DFT results

Compound  System  Functional  Remark  Result
reduced-density amorphous InGaZnO₄ (ρ = 5.24 g cm⁻³)  In atom (with a share of the trapped electrons; neighbours O at 2.13, 2.15 and 2.17 Å; nearest metal Zn at 2.71 Å; 2.02 Å from the defect) at an O vacancy holding one H (charge -1; as H on metal; the missing O was bonded to 2 In, 1 Ga and 1 Zn; nearest metals Zn at 1.8 Å, Ga at 1.9 Å, In at 2.0 Å, In at 2.6 Å and In at 3.8 Å)  LAK on r2SCAN geometries  such values missed their lab check, which had only other elements; a learned potential made the glass; it may ionize in a larger cell; metals trap two of the electrons, and in HSE06 such forms are almost never as stable as charge +1  quadrupole coupling C_Q of ¹¹⁵In -188 MHz; field-gradient asymmetry η 0.74
non-crystalline In–Ga–Zn oxide with [In]:[Ga]:[Zn] = 4:1:1  In atom (bonded to 7 O at 2.05 to 2.55 Å), defect-free, quenched sample 3  r2SCAN  such values missed their lab check, which had only other elements; a learned potential made the glass  quadrupole coupling C_Q of ¹¹⁵In -326 MHz; field-gradient asymmetry η 0.50
a-In₂O₃  In atom (bonded to 5 O; 3.44 Å from the defect) at interstitial H (charge +1; as a hydroxyl; nearest metals In at 2.5 Å, In at 2.6 Å, In at 2.9 Å, In at 3.1 Å and In at 3.3 Å)  HSE06 on r2SCAN geometries  such values missed their lab check, which had only other elements; a learned potential made the glass; the structure isn't a minimum in HSE06  quadrupole coupling C_Q of ¹¹⁵In 169 MHz
amorphous In-Ga-Zn oxide (In:Ga:Zn = 5:1:3)  In atom (bonded to 6 O; 3.48 Å from the defect) at an O vacancy holding one H (charge -1; as H on metal; the missing O was bonded to 1 Ga and 2 Zn; nearest metals In at 1.6 Å, In at 1.8 Å, Zn at 1.9 Å, Zn at 3.5 Å and In at 3.6 Å)  r2SCAN  such values missed their lab check, which had only other elements; a learned potential made the glass; it may ionize in a larger cell; metals trap two of the electrons, and in HSE06 such forms are almost never as stable as charge +1  quadrupole coupling C_Q of ¹¹⁵In 263 MHz; field-gradient asymmetry η 0.54
non-crystalline In–Ga–Zn oxide with [In]:[Ga]:[Zn] = 2:1:1  In atom (bonded to 5 O at 2.08 to 2.24 Å), defect-free, quenched sample 4  r2SCAN with semicore states  such values missed their lab check, which had only other elements; a learned potential made the glass  quadrupole coupling C_Q of ¹¹⁵In 401 MHz
non-crystalline In–Ga–Zn oxide with [In]:[Ga]:[Zn] = 3:1:1  In atom (bonded to 5 O; 3.84 Å from the defect) at an O vacancy (charge +2; the missing O was bonded to 2 In, 1 Ga and 1 Zn; nearest metals Zn at 2.1 Å, In at 2.5 Å, In at 2.5 Å, Ga at 2.7 Å and In at 3.5 Å)  LAK on r2SCAN geometries  such values missed their lab check, which had only other elements; a learned potential made the glass; includes a lasting rearrangement of the glass  quadrupole coupling C_Q of ¹¹⁵In 138 MHz
amorphous InZnO_x (In/Zn = 1/1)  In atom (bonded to 5 O; 2.51 Å from the defect) at interstitial H (charge -1; as H on metal; nearest metals In at 1.8 Å, Zn at 1.9 Å, In at 2.5 Å, In at 2.8 Å and Zn at 2.8 Å)  LAK on r2SCAN geometries  such values missed their lab check, which had only other elements; a learned potential made the glass; usually not the lowest form at this charge  quadrupole coupling C_Q of ¹¹⁵In 117 MHz
amorphous InZnO_x (In/Zn = 2/1)  In atom (bonded to 6 O; 3.43 Å from the defect) at an O vacancy holding one H (charge +1; as H on metal; the missing O was bonded to 3 In and 1 Zn; nearest metals Zn at 1.8 Å, In at 2.1 Å, In at 2.3 Å, In at 2.6 Å and In at 3.4 Å)  HSE06 on r2SCAN geometries  such values missed their lab check, which had only other elements; a learned potential made the glass  quadrupole coupling C_Q of ¹¹⁵In -105 MHz
non-crystalline In–Ga–Zn oxide with [In]:[Ga]:[Zn] = 1:2:1  In atom (bonded to 6 O; to 5 O without the defect; 3.16 Å from the defect) at an O vacancy (charge +2; the missing O was bonded to 1 In and 2 Ga; nearest metals Ga at 2.0 Å, In at 2.4 Å, Ga at 2.6 Å, Zn at 2.6 Å and In at 3.2 Å)  r2SCAN  such values missed their lab check, which had only other elements; a learned potential made the glass; includes a lasting rearrangement of the glass  quadrupole coupling C_Q of ¹¹⁵In -269 MHz; field-gradient asymmetry η 0.84
non-crystalline In–Ga–Zn oxide with [In]:[Ga]:[Zn] = 2:1:3  In atom (bonded to 5 O; 3.65 Å from the defect) at an O vacancy holding two H (charge 0; as two H on metals; the missing O was bonded to 1 In, 1 Ga and 2 Zn; nearest metals Ga at 1.9 Å, Zn at 2.1 Å, Zn at 2.1 Å, In at 2.4 Å and Zn at 3.3 Å)  LAK on r2SCAN geometries  such values missed their lab check, which had only other elements; a learned potential made the glass; the sign means little, as η is near 1  quadrupole coupling C_Q of ¹¹⁵In 152 MHz
amorphous In-Ga oxide (In:Ga = 3:1)  In atom (bonded to 5 O; 3.66 Å from the defect) at an O vacancy holding one H (charge +1; as H on metal; the missing O was bonded to 1 In and 2 Ga; nearest metals Ga at 2.1 Å, In at 2.3 Å, Ga at 2.7 Å, Ga at 3.3 Å and In at 3.5 Å)  r2SCAN  such values missed their lab check, which had only other elements; a learned potential made the glass  quadrupole coupling C_Q of ¹¹⁵In 317 MHz; field-gradient asymmetry η 0.55
non-crystalline In–Ga–Zn oxide with [In]:[Ga]:[Zn] = 3:1:2  In atom (bonded to 6 O; 3.73 Å from the defect) at interstitial H (charge -1; as H on metal; nearest metals Zn at 1.6 Å, Zn at 1.7 Å, Ga at 3.1 Å, In at 3.3 Å and In at 3.3 Å)  LAK on r2SCAN geometries  such values missed their lab check, which had only other elements; a learned potential made the glass; usually not the lowest form at this charge; the sign means little, as η is near 1  quadrupole coupling C_Q of ¹¹⁵In -153 MHz
amorphous InZnO_x (In/Zn = 5/1)  In atom (bonded to 6 O at 2.12 to 2.48 Å), defect-free, quenched sample 1  LAK on r2SCAN geometries  such values missed their lab check, which had only other elements; a learned potential made the glass  quadrupole coupling C_Q of ¹¹⁵In 224 MHz
non-crystalline In–Ga–Zn oxide with [In]:[Ga]:[Zn] = 1:3:2  In atom (bonded to 5 O; 3.58 Å from the defect) at interstitial H (charge -1; as H on metal; nearest metals Zn at 1.7 Å, In at 1.8 Å, Ga at 2.8 Å, In at 3.2 Å and Zn at 3.2 Å)  HSE06 on r2SCAN geometries  such values missed their lab check, which had only other elements; a learned potential made the glass; the structure isn't a minimum in HSE06; usually not the lowest form at this charge  quadrupole coupling C_Q of ¹¹⁵In 158 MHz
non-crystalline In–Ga–Zn oxide with [In]:[Ga]:[Zn] = 10:1:1  In atom (bonded to 6 O at 2.12 to 2.30 Å), defect-free, quenched sample 3  LAK on r2SCAN geometries  such values missed their lab check, which had only other elements; a learned potential made the glass  quadrupole coupling C_Q of ¹¹⁵In -141 MHz